- ordered Al$_{1.5}$In$_{0.5}$SiS (No. 5): PET-MAD-S 1.6 (machine-learned potential) transverse acoustic velocity v$_{T}$ in polycrystalline form 3.212 km s⁻¹, Θ$_{D}$ (elastic) 376.7 K
- TiW3 (P4/mmm): r²SCAN calculated density 15.76 g cm⁻³, average nearest-neighbour interatomic distance 2.737 Å, unit cell dimension a 4.479 Å, cell length c 3.148 Å, ⟨d$_{NN}$⟩ (Ti site, 8-fold coordination) 2.737 Å
- Ba$_{3}$Mg$_{2}$CdO$_{6}$ (No. 5): r²SCAN max. Γ phonon freq. (computed cell) 627.2 cm^-1, excess enthalpy over a mechanical mixture of P3121 BaMgO$_{2}$ and P3121 BaCdO$_{2}$ -0.350 meV per atom
- W$_{2}$Nb$_{4}$C$_{5}$Si (No. 156): r²SCAN formation energy per atom -0.23 eV/atom
- TiRhCuGa (No. 216), ε$_{biax}$ = -2.4% in the (111) plane: r2SCAN+rVV10 DOS within ~0.2 eV of E$_{F}$ 0.728 states/eV per atom, average Fermi velocity 3.055 10⁵ m/s, elastic strain energy 15.62 meV per atom, average of the two in-plane principal stresses (tension taken as positive) -7.715 GPa
- rock-salt CaO (Fm-3m), at 12 GPa: r²SCAN ε$_{∞}$ (isotropic average) 3.573, directionally averaged long-wavelength refractive index 1.890, optical anisotropy Δn (n$_{e}$ − n$_{o}$) 0.000; vs experiment: CaO (Fm-3m) at ambient pressure: refractive index 1.838 (free lime in clinker); CaO (NaCl type, Fm-3m) at ambient pressure: electronic permittivity 3.28
- TiRhAu (No. 15): r2SCAN+SOC V/N 15.5 Å3/atom
- Bi2OS2 (P4/nmm), +1% biaxial strain in the (001) plane: PET-MAD-S 1.6+D3(BJ) (machine-learned potential) elastic strain energy 2.395 meV per atom, average of the two in-plane principal stresses (tension taken as positive) 1.763 GPa
- Cs$_{4}$AuHCl$_{2}$ (No. 10), +0.5% [010] uniaxial strain: HSE lowest zone-center optical phonon frequency (negative if imaginary) 24.59 cm^-1
- Ta5VCN5 (P3m1): r²SCAN formation energy per atom -1.14 eV/atom
- KLi$_{5}$F$_{6}$ (No. 12): PBEsol+D3(BJ) average electron effective mass 0.74 mₑ
- BaMg$_{3}$O$_{4}$ (No. 221): r²SCAN (remark: doubtful) hole effective mass (harmonic mean over directions) 0.630 mₑ
- MnCo2Sn (Fm-3m), +3% uniaxial strain along [110], other dimensions held: GGA-PBEsol net magnetization 1.26 μB/atom; vs experiment: unstrained MnCo2Sn (Fm-3m): saturation moment per atom 1.24 μB (low temperature compared to Tc, SQUID magnetometry)
- ordered Al$_{0.75}$Ga$_{0.25}$O (No. 1), -1.2% [001] uniaxial strain: PET-MAD-S 1.6 (machine-learned potential) V/N 14.7 Å3/atom
- CoPdAgIn (No. 47): vdW-DF-C09 (remark: doubtful: it relaxed to a cell whose proportions differ from the given one's by over 8%) net magnetization 0.25 μB/atom
- TaNbC (No. 8): PET-OMAD-S (machine-learned potential) K$_{0}$ 246 GPa
- Pb$_{3}$As$_{4}$ (No. 215): WC DOS within ~0.2 eV of E$_{F}$ 0.135 states/eV per atom
- RhCdIn (No. 74): HSE03 longitudinal wave speed c$_{L}$ in a polycrystal 4.352 km s⁻¹, transverse acoustic velocity v$_{T}$ in polycrystalline form 2.340 km s⁻¹, Θ$_{D}$ (elastic) 282.0 K
- Sr2LaNbO6 (Fm-3m): vdW-DF2 formation energy per atom -3.33 eV/atom
- cubic cadmium selenide (No. 216), +3% [110] uniaxial strain: SevenNet-l3i5 (machine-learned potential) lowest zone-center optical phonon frequency (negative if imaginary) 156.9 cm^-1
- Ga$_{2}$AlN$_{2}$As (No. 44): PET-OMat-S (machine-learned potential) K$_{0}$ 113 GPa
- BAl$_{3}$AsSb$_{3}$ (No. 160): GGA-PBEsol formation energy per atom 0.05 eV/atom
- RhAg$_{4}$ (No. 87), uniaxial ε_[001] = +2.4%, ε$_{⊥}$ = 0: GGA-PBEsol DOS within ~0.2 eV of E$_{F}$ 0.494 states/eV per atom, elastic strain energy 4.887 meV per atom, longitudinal stress in uniaxial tension (+) or compression (−) 3.994 GPa
- NbPt$_{2}$ (No. 71), +3% [010] uniaxial strain: GGA-PBEsol DOS within ~0.2 eV of E$_{F}$ 0.529 states/eV per atom, average Fermi velocity 6.402 10⁵ m/s, elastic strain energy 10.22 meV per atom, longitudinal stress in uniaxial tension (+) or compression (−) 7.187 GPa
- ordered Mg$_{0.25}$Zn$_{0.75}$Te$_{0.75}$Se$_{0.25}$ (No. 38): r²SCAN hole effective mass (harmonic mean over directions) 0.304 mₑ, max. Γ phonon freq. (computed cell) 299.1 cm^-1
- HfCo3B (Pm-3m): BEEF-vdW formation energy per atom -0.42 eV/atom
- Li2PbGeTe3Se (Cm): GGA-PBEsol formation energy per atom -0.51 eV/atom
- Nb$_{10}$CoIr (No. 12): MACE-MPA-0 (machine-learned potential) Θ$_{D}$ (elastic) 316.0 K
- RuRhInSn (No. 216): optB88-vdW DOS within ~0.2 eV of E$_{F}$ 0.583 states/eV per atom, average Fermi velocity 3.309 10⁵ m/s, G$_{H}$ 39.58 GPa, aggregate Young's modulus Y (VRH) 108.8 GPa, elastic constant C$_{11}$ 189.1 GPa, elastic constant C$_{12}$ 122.5 GPa
- ordered ZnSn$_{0.5}$Si$_{0.5}$As$_{2}$ (No. 121), at a pressure of 0.5 GPa: GGA-PBEsol (remark: doubtful: the gap is so narrow that the bands may be crossed or inverted) calculated VBM–CBM gap 0.06 eV
- LiLaSTe (No. 156): LDA (VWN) average electron effective mass 0.97 mₑ
- ordered KNa$_{0.75}$Li$_{0.25}$S$_{0.5}$Se$_{0.5}$ (No. 42): PET-OMAD-S (machine-learned potential) formation energy per atom -1.11 eV/atom